DFT results

According to HSE06, a Cd_Li center (13-fold site) in Li2Sb in P31c, No. 159 (1 out of 36) has a computed gap between filled and empty levels of 0.000 eV. According to HSE06, a Zn_Pd center in δ-Pd2Al3 in P-3m1, No. 164 (1 out of 18) has a density of states within about 0.4 eV of the Fermi level of 0.195 states/eV per atom. According to WC, the (110) surface of antifluorite Li2S in Fm-3m (16.0 Å film) has an ionization potential of 5.36 eV. According to PBEsol, ordered Hf0.5Ti0.5Ge2 (010) in Amm2, No. 38 (d_slab = 7.4 Å) has a computed band gap of 0.00 eV. According to HSE06, a (110) film of YbIr (about 12 Å thick, with Pd for the outermost Ir) has a work function of 3.01 eV. At the LDA level, a 2D slab of ScSiSe3 in R-3, No. 148 (2 layers thick) (remark: doubtful) shows a hole mass (harmonic mean over directions) of 8.089 m_e. According to r2SCAN+D3(BJ)-ATM, Sr2ZnPAs in Cmc21, No. 36 has a formation energy of -1.15 eV per atom. According to EV93, Ni2B (001) in Pnma, No. 62 (d_slab = 9.3 Å) has a work function of 4.21 eV.